Computed values

When a C dangling bond (backed by three Si) with Al in place of the C near the interface of SiO2 on the polar faces of 4H-SiC (0.9 Å into the 4H-SiC from interface 2, the C face, (000-1), of 4H-SiC against SiO2) is calculated with TASK (remark: one site in one model; one charge is only metastable; includes a wider rearrangement of the stack; its depth differs with its charge; the same calculation in HSE06 missed its lab check), the (+4/+3) charge transition level above the VBM of 4H-SiC is -0.04 eV.